DFT results

When a Si atom (bonded to H and 3 N) of intact adsorbed SiH(NMe2)3 on bare C54-TiSi2(001) (coverage 0.64 per nm²) is calculated with RPBE ΔSCF on r²SCAN+rVV10 geometries (remark: not checked against measurements; the thin slab distorts; the surface is metastable, as it has a lower form; the hole is probably overscreened in this small cell), the core-level Si 2p3/2 binding-energy shift (relative to Si bonded to H and 3 N in gaseous SiH(NMe2)3, after adding the adsorbate-free surface's work function) is -0.46 eV.
We ran HSE06 ΔSCF on r²SCAN+rVV10 geometries on a Si atom (in C3H9ClSbSiTe; bonded to 3 C and Te) of the adsorbed product of the step O-SbCl2* + Te(SiMe3)2 → O-SbCl(Te(SiMe3))* + SiMe3Cl (earlier: SbCl3 binds at O-H and loses Cl as HCl) on (101) surface of α-cristobalite SiO<sub>2</sub> with a single-silanol density of 4.9 nm⁻² (adsorbate coverage of 0.61 per nm²) (remark: not checked against measurements; the product may have lower forms; less sure, as electrons probably drifted into a level that the hole pulls down) and found that its core-level Si 2p3/2 binding-energy shift (relative to Si bonded to 3 C and Te in gaseous Te(SiMe3)2) is -0.11 eV.
When a Si atom (in SiH3; bonded to 3 H, and to O of the surface) of the adsorbed product of the step SiH3(NiPr2) → SiH3* + NiPr2* on bare rutile TiO2(110) (coverage 0.87 per nm²) is calculated with HSE06 ΔSCF on r²SCAN+rVV10 geometries (remark: not checked against measurements; the product may have lower forms), the Si 2p3/2 core-level shift with respect to gaseous SiH<sub>3</sub>(NiPr<sub>2</sub>) (its Si bound to 3 H and N) is 0.78 eV.
When a Si atom (bonded to F and 3 C) of intact adsorbed SiMe3F on amorphous HfO2 with 6.7 OH per nm² (coverage 0.84 per nm²) is calculated with HSE06 ΔSCF on r²SCAN+rVV10 geometries (remark: not checked against measurements; one small patch, and a learned potential made the glass), the core-level Si 2p3/2 binding-energy shift (relative to Si bonded to F and 3 C in gaseous SiMe3F) is -0.43 eV.